[harmonic transition-state theory on optB88-vdW//rev-vdW-DF2] reaction Ir(EtCp)(cod)* → Ir(cyclo[CCH2CH2CHCHCH2CH2CH])(EtCp)* + H* on Ir(211) precovered with 5.5 H per nm², 1.82 nm² cell, cod: 1,5-cyclooctadiene (remark: the same calculation in rev-vdW-DF2 missed its lab check on clean surfaces' barriers; the barrier may be far too high, as the path may not begin at the reactant's lowest pose; any barrier to entering the layer is left out; may be too fast, as any rise to the separated fragments isn't counted): log10 of the unblocked reaction probability per gas-surface encounter at 300 °C (no blocking by the layer) = 0.0
[DD-PBE0 on HSE06 geometries] monoclinic HfO2 in P21/c, N on O's site next to Ta on Hf's site, charge +1, spin 1/2, on the O site with 3 Hf at a mean 2.08 Å, about C1 symmetry, nucleus: Hf with 6 O at 2.03 to 2.24 Å and 1 N at 2.22 Å, 2.22 Å from the atom with the most spin (remark: hardly checked against measurements for such a metal; this charge is never the stable one; the isotropic part lacks core polarization): Hf-177 isotropic HFCC = -15.6 MHz, ¹⁷⁷Hf anisotropic hyperfine parameter b (A∥ = a + 2b) = -0.60 MHz
[r2SCAN] a-In-Ga-O (cation ratio In:Ga = 1:2), In atom (with a share of the trapped electrons; neighbours O at 2.08, 2.23, 2.41 and 2.45 Å; nearest metal Ga at 2.70 Å; 1.87 Å from the defect) at an O vacancy (charge 0; the missing O was bonded to 1 In and 2 Ga; nearest metals Ga at 1.5 Å, In at 1.9 Å, Ga at 2.4 Å, In at 3.2 Å and Ga at 3.6 Å) (remark: a learned potential made the glass): number of s electrons gained within the atom's sphere on introducing the defect = 0.15
[r2SCAN] a-In-Zn-O (cation ratio In:Zn = 5:1), In atom (with a share of the trapped electrons; neighbours O at 2.14, 2.18, 2.23, 2.32 and 2.45 Å; nearest metal In at 3.03 Å; 2.69 Å from the defect) at interstitial H (charge -1; as a hydroxyl; nearest metals In at 2.6 Å, In at 2.7 Å, In at 2.7 Å, In at 3.0 Å and In at 3.1 Å) (remark: such values missed their lab check, which had only other elements; a learned potential made the glass; it may ionize in a larger cell; metals trap two of the electrons, and in HSE06 such forms are almost never as stable as charge +1; includes a lasting rearrangement of the glass): ¹¹⁵In NMR quadrupolar coupling parameter C_Q = -182 MHz, quadrupole asymmetry parameter η = 0.70
[HSE06] Pca2_1 HfO2:Sr with 3.12% Sr on the cation sublattice and 1.56% compensating plus 1.56% uncompensated V_O on the O sublattice, no applied stress, random alloy modelled by one Hf31SrO62 SQS, single-domain, axis convention: 1 the longest axis, 3 parallel to P on the fluorite-referenced branch (remark: not checked against measurements): elastic constant C44 = 93 GPa, elastic constant C55 = 81 GPa, elastic constant C66 = 119 GPa
[HSE06-D3(BJ)//r²SCAN+rVV10] β-Si3N4(0001) surface with 6.0 NH2/nm² and 6.0 NH/nm², reaction Cr(CO)6 → Cr(CO)5* + CO (neutral ligand's displacement), 1.50 nm² supercell (remark: not checked against measurements): adsorption energy before reaction (negative if bound) = -0.48 eV, E_rxn (separated products vs. separated reactants) = 0.19 eV, energy change from separated reactants to products still adsorbed on the surface = 0.12 eV, energy cost of desorbing the gaseous product from the surface = 0.07 eV
[r2SCAN] TaN in Fm-3m, No. 225, freestanding (100) thin film (t = 1.76 nm), 8-monolayer film, J ∥ [001], 300 K (remark: not checked against measurements): G_ball/W (ΔEF = -0.2 eV) = 21.4 G₀/nm, G_ball/W (ΔEF = -0.1 eV) = 22.1 G₀/nm, G_ball/W (ΔEF = +0.1 eV) = 22.4 G₀/nm, G_ball/W (ΔEF = +0.2 eV) = 21.9 G₀/nm
[LAK with a full core hole on r²SCAN geometries] amorphous Ga-Zn oxide (Ga:Zn = 2:1), O atom (of a hydroxyl; neighbours Zn at 1.91 Å (which has 4 O), Ga at 2.03 Å (5 O); H at 0.974 Å; 0.97 Å from the defect) at interstitial H (charge +1; as a hydroxyl; nearest metals Zn at 2.4 Å, Zn at 2.5 Å, Ga at 2.6 Å, Zn at 2.7 Å and Ga at 3.0 Å), 1 eV broadening, energy scale calibrated to ZnO's measured peak (remark: such values missed their lab check; a learned potential made the glass; includes a lasting rearrangement of the glass): oxygen K-edge XAS onset (0.25 Mb cross-section threshold) = 533.49 eV, E_centroid (O K-edge XAS, 528–548 eV) = 539.37 eV, photon energy of the 1st of 2 absorption maxima at the oxygen K edge = 536.6 eV, absorption peak position E_peak at the O K edge (peak 2 of 2) = 543.5 eV
[RPBE on rescaled PBEsol geometries] MoSi2, ledge along [1-10] on the (110)-oriented surface, C11b phase, 11.7 Å terraces on the (3 3 -2) vicinal, unreconstructed step one layer high, edge termination lowest in energy in PBEsol at mid μ, least-coordinated Si is 5-fold coordinated, step carries 1 more Si per period than the crystal and terraces would (remark: the same calculation in r2SCAN+rVV10 missed its lab check): step-edge formation energy per repeat (Δμ at the centre of the window between the elemental limits) = 177 meV, step energy per unit length at chemical potentials midway between the pure-element limits = 38.7 meV/Å, E_step per period (Mo-rich, μ_Mo = μ of pure Mo) = 526 meV, E_step per period (Si-rich, μ_Si = μ of pure Si) = -173 meV
[binary-encounter-Bethe (BEB) theory on Hartree-Fock orbitals with an ωB97M-V threshold] gaseous TiClBr2, name: dibromochlorotitanium (remark: not checked against measurements; its ionization threshold is unsure): rate coefficient for ionization by electron impact (Maxwell–Boltzmann distribution, k_BT_e = 2 eV) = 3.1e-16 m³/s, rate coefficient for ionization by electron impact (Maxwell–Boltzmann distribution, k_BT_e = 3 eV) = 2.9e-15 m³/s, rate coefficient for ionization by electron impact (Maxwell–Boltzmann distribution, k_BT_e = 5 eV) = 2e-14 m³/s
[r2SCAN] PtSi in Pnma, MnP-type structure, axes b < a < c, in tension along [100], other stresses relaxed (remark: in r2SCAN the structure is unstable, or nearly so, even before it's strained): d(Pt–Pt) (most elongated Pt–Pt bond, tensile strain ε = 0%) = 2.884 Å, d(Pt–Pt) (most elongated Pt–Pt bond, tensile strain ε = 1%) = 2.911 Å, d(Pt–Pt) (most elongated Pt–Pt bond, tensile strain ε = 2.5%) = 2.950 Å, d(Pt–Pt) (most elongated Pt–Pt bond, tensile strain ε = 5%) = 3.017 Å, d(Pt–Pt) (most elongated Pt–Pt bond, tensile strain ε = 7.5%) = 3.084 Å, d(Pt–Pt) (most elongated Pt–Pt bond, tensile strain ε = 10%) = 3.151 Å
[r²SCAN+rVV10] rearranged m-ZrO2(001) slab with HBr adsorbed on the bare surface at an areal density of 11.2 nm⁻², reaction HBr(g) → HBr(surface, split or whole), 1.07 nm² supercell (remark: not checked against measurements; a rebuilt layer, which a real surface needn't reach): mean reaction energy between zero coverage and this coverage = -1.25 eV, mean differential reaction energy over the coverage step from 8.4 per nm² to this coverage = -0.62 eV
[HSE06 on r²SCAN geometries] amorphous form of Ga2O3, O atom (bonded to 3 Ga; 2.90 Å from the defect) at interstitial H (charge -1; as a hydroxyl; nearest metals Ga at 2.5 Å, Ga at 2.5 Å, Ga at 2.7 Å, Ga at 3.2 Å and Ga at 3.2 Å) (remark: such values missed their lab check; a learned potential made the glass; metals trap two of the electrons): ¹⁷O quadrupolar coupling constant C_Q = 6.06 MHz
[RPBE//r²SCAN+rVV10] bulk CoO in Fm-3m, etch reaction CoO(s) + 2 HCl(g) + pyridine(g) → CoCl2(py)(g) + H2O(g) (py = pyridine) (remark: only r2SCAN+rVV10 has a lab check's verdict): overall ΔE per removed atom = -1.45 eV
[r2SCAN] a-In-Ga-O (cation ratio In:Ga = 2:1), In atom (bonded to 5 O; to 6 O without the defect; 3.99 Å from the defect) at an O vacancy (charge +2; the missing O was bonded to 2 In and 2 Ga; nearest metals In at 2.1 Å, Ga at 2.2 Å, In at 2.2 Å, Ga at 2.5 Å and Ga at 3.7 Å) (remark: not checked against measurements; a learned potential made the glass; without the cell's charged background, about 0.2 eV higher per unit of positive charge; with the core hole its sign may differ): initial-state In 1s core-level shift (CLS) from the mean In binding energy in the defect-free film = 0.53 eV, ΔEB(In 1s, initial state) with respect to the same site in the defect-free cell = -0.01 eV
[DD-r²SCAN] bixbyite In2O3, As substituting for O (As_O), total magnetic moment 1 μB for q = +4 and 0 μB for q = +3 (remark: it has rearranged away from the named sites; one charge is never the lowest (negative U); the host also self-traps holes; such barriers missed their lab check, and real ones can be far lower): classical thermal barrier for hole capture from the 1D configuration-coordinate model, starting charge state +3 = 0.29 eV, Marcus barrier for hole capture in charge state +3 = 0.20 eV
[LAK on r²SCAN geometries] non-crystalline In–Ga–Zn oxide with [In]:[Ga]:[Zn] = 4:1:1, In atom (neighbours O at 2.13, 2.14, 2.14, 2.17 and 2.21 Å; nearest metal In at 3.00 Å; 2.62 Å from the defect) at an O vacancy holding one H (charge 0; as H on metal; the missing O was bonded to 3 In; nearest metals Ga at 2.0 Å, In at 2.3 Å, In at 2.3 Å, In at 2.6 Å and In at 3.7 Å) (remark: a learned potential made the glass; the structure isn't a minimum in HSE06; it may ionize in a larger cell; this form is never the stable one in HSE06): s-like net spin within the atom's PAW radius = 0.002 electrons, spin-up minus spin-down p occupancy of the atom's PAW sphere = 0.004 electrons, atomic d spin population ρd within the PAW radius = 0.003 electrons
[r²SCAN on r²SCAN+rVV10 geometries] bare GaAs(110) surface, C atom (bonded to 3 F and C; C-F 1.33 to 1.36 Å, C-C 1.53 Å) of intact adsorbed hexafluoroacetylacetone (enol), surface coverage 0.74 nm⁻²: Bader effective charge of carbon in the ground state = 1.85 e
[PBEsol] otherwise H-covered Si(111), band of the Si-Si stretch of SiH3 bonded to Si (mixed with the motion of the slab's own bonds; 2 modes per cell) at the reacting site after the step Si2H6(g) → SiH3* + SiH3* (at two neighbouring top atoms (bare Si and bare Si)), 1.2 nm² cell (remark: not checked against measurements; the product may have lower forms; rough, from few k-points): infrared intensity per cell, sum of the two in-plane polarizations = 0.0 km/mol
[r2SCAN] S-decorated O vacancy near the interface of amorphous HfO2 on amorphous In2O3, in the amorphous HfO2, 5.4 Å away from interface 1 (remark: one site in one model; not checked against measurements): S binding energy at fixed charge state q = +1 (free-atom reference, positive = bound) = 3.92 eV, S binding energy at fixed charge state q = 0 (free-atom reference, positive = bound) = 5.76 eV
[optB88-vdW//rev-vdW-DF2] CH3OH* dissociation to CH3O* + H* on Br/Mo(321) with 6.3 Br atoms/nm², supercell area of 1.11 nm² (remark: the same calculation in rev-vdW-DF2 missed its lab check on clean surfaces' barriers; any barrier to entering the layer is left out): TS energy vs. gas-phase reactant = -0.46 eV
[B2GP-PLYP-D3(BJ)//ωB97X-D3(BJ)] gaseous BCpMe2, name: (cyclopentadienyl)dimethylborane (remark: not checked against measurements): vertical ionization energy = 8.40 eV, adiabatic ionisation potential (AIP) = 8.05 eV, EA (adiabatic) = -0.07 eV, vertical detachment energy (VDE) of the anion = 0.55 eV
[HSE06 on r²SCAN geometries] a-In-Ga-O (cation ratio In:Ga = 1:5), O atom (bonded to 3 Ga at 1.82 to 1.99 Å), undefected host, quenched structure no. 6 (remark: such values missed their lab check; a learned potential made the glass): ¹⁷O quadrupolar coupling constant C_Q = 5.59 MHz
[r2SCAN] W in Pm-3n, No. 223, Ag in solid solution (remark: this method missed its lab check on differences between solutes): equilibrium activation energy for diffusion by the vacancy mechanism, relative to its most stable site = 6.52 eV